{"compound": "(100) Fe4Ni5 surface", "space_group": "I4/mmm", "system": "slab thickness = 3.8 Å", "method": "HSE", "electronic DOS in a window of about ±0.2 eV centered on the Fermi energy [states/eV per atom]": 0.192, "spin polarization around the Fermi energy [%]": 35.31, "largest atomic spin magnetic moment [Bohr magnetons]": 3.350}